compound  case  method  result
the gas-phase reaction La(dmamp)3 → La(dmamp)2 + dmamp  dmamp: 1-dimethylamino-2-methyl-2-propoxo  PBE0-D3(BJ)  La-O bond distance to the departing ligand in the reactant complex 2.240 Å; La-N bond distance to the departing ligand in the reactant complex 2.843 Å; sum of Wiberg-Mayer bond orders to the leaving ligand 1.00; sum of Bader atomic charges over the leaving ligand in the reactant -0.73 e; vertical electronic dissociation energy (unrelaxed fragments) 542 kJ/mol
the gas-phase reaction LaCl2(OMe) → LaCl2 + OMe  -  PBE0-D3(BJ)  La-O bond distance to the departing ligand in the reactant complex 2.075 Å; sum of Wiberg-Mayer bond orders to the leaving ligand 1.16; relaxed force constant of the bond that breaks 283 N/m; sum of Bader atomic charges over the leaving ligand in the reactant -0.65 e; vertical electronic dissociation energy (unrelaxed fragments) 490 kJ/mol